When Zn2SSe (R3m) (+1.2% uniaxial strain along [0001]) is calculated with DFT-PBEsol, the mean transverse strain is -0.297 %.